Calculated properties

HSE06 hybrid DFT run on MgZnO2 (Pmc21), interstitial Mo, an ordered alloy (remark: a lower state may be missing; less sure for a partly filled d or f shell; a charge may not be stable; the host's gap may be too narrow; this method missed its lab check) finished: transition level above valence band (+3/+2) = 2.04 eV, transition level below conduction band (+3/+2) = 1.82 eV
r2SCAN meta-GGA run on monoclinic HfO2 (P21/c), interstitial Fe, net spin 3 μB at charge +3 and 4 μB at charge +2 (remark: the spin is unsure; this method missed its lab check) finished: transition level above valence band (+3/+2) = 1.48 eV, transition level below conduction band (+3/+2) = 3.11 eV
r2SCAN with HSE06 band edges + a polaron self-interaction correction run on zircon-type ZrSiO4, silicon-site magnesium (remark: the host's gap may be too narrow; the carriers probably lie mostly on the host's atoms) finished: transition level above valence band (-1/-2) = 1.69 eV, transition level below conduction band (-1/-2) = 4.75 eV
DD-r2SCAN run on rutile SnO2 (P42/mnm), Ru on Sn's site, net spin 3 μB at charge +1 and 2 μB at charge 0 finished: transition level above valence band (+1/0) = 1.89 eV, transition level below conduction band (+1/0) = 2.10 eV
r2SCAN meta-GGA run on wurtzite AlN (P63mc), Ir on Al's site, net spin 0 μB at charge +2 and 1 μB at charge +1 (remark: this method missed its lab check) finished: transition level above valence band (+2/+1) = 1.13 eV, transition level below conduction band (+2/+1) = 3.77 eV
HSE06 hybrid DFT run on CaF2 (Fm-3m), interstitial Cr (remark: a lower state may be missing; less sure for a partly filled d or f shell; the host's gap may be too narrow; this method missed its lab check) finished: transition level above valence band (-1/-3) = 8.95 eV, transition level below conduction band (-1/-3) = 0.49 eV
HISS run on InGaZnO4 (P2/m), Si on Ga's site next to interstitial F, with its cations ordered, net spin 1 μB at charge +1 and 0 μB at charge 0, in a metastable form at charge 0 (remark: the same atoms are lower as another defect; this method missed its lab check) finished: transition level above valence band (+1/0) = 1.25 eV, transition level below conduction band (+1/0) = 2.80 eV
G₀W₀@r2SCAN + r2SCAN relaxation energies run on ferroelectric LiTaO3 (R3c), lithium-site cerium (remark: less sure for a partly filled d or f shell; the host's gap is unsure; a doubtful quasiparticle; not converged with the cell's size; not checked against measurements) finished: transition level above valence band (+3/+2) = 2.94 eV